{"compound": "Sc(NH3)(NH2)F2", "space_group": "P21/c", "method": "r2SCAN+rVV10 shifted to the HSE06 gap", "refractive index at long wavelengths": 1.58, "electronic permittivity": 2.50, "refractive index at 589 nm": 1.59, "birefringence at long wavelengths": 0.018, "birefringence at 589 nm": 0.020, "Abbe number": 59}